a free-standing (101) film of 8 cation layers cut from polar orthorhombic (Pca21) Hf0.5Zr0.5O2, polar axis c, Hf and Zr in alternate planes, with 2 × (O replaced by 2 F) on each face per 37 Å² cell by r2SCAN+rVV10 (remark: not checked against measurements; it may have no barrier to the lower form; only metastable) => vacuum level step across the film (positive-polarization side minus negative-polarization side) -1.03 eV